Formula	Method	Remark	log10 of the reverse rate coefficient in s⁻¹ per surface site at 300 °C, for unit coverages of the reacting species
Al(CH3)3(a) + MoF6(a) → Al(CH3)3F(a) + MoF5(a) on a Mo(321) surface	harmonic transition-state theory on rev-vdW-DF2	this method missed its lab check on barriers; a bond is so stretched that an adsorbate may be little more than its pieces; only an estimate, as no saddle converged; a reactant or product has no intact minimum	-2.3